At the DD-r2SCAN level, Hf on Al's site next to interstitial H in α-Al2O3 (R-3c) (net spin 1 μB at charge -1 and 0 μB at charge -2, in a metastable form at charge -1) (remark: one vibration describes it poorly; such values missed their lab check) shows a Huang Rhys factor (charge -1, from the geometry of charge -2) of 41, an effective phonon energy (charge -1, along the -1/-2 configuration coordinate) of 36 meV, a Huang Rhys factor (charge -2, from the geometry of charge -1) of 42, an effective phonon energy (charge -2, along the -1/-2 configuration coordinate) of 51 meV and an emission width at 0 K (hole capture at charge -2) of 0.63 eV.